Simulation summary

GGA-PBEsol predicts that Cl diffusion along the coincidence interface between Cu (111) and the N-terminated (0001) face of WC-type TaN (matched at 4:3 surface cells, rotated by 30°, TaN strained by -0.6% and -0.6%) (remark: the same calculation in r2SCAN missed its lab check; an idealized interface) has a migration energy of the Cl–vacancy pair on Cu sites along [-101] of 0.88 eV and a migration energy of the Cl–vacancy pair on Cu sites along [1-21] of 0.88 eV.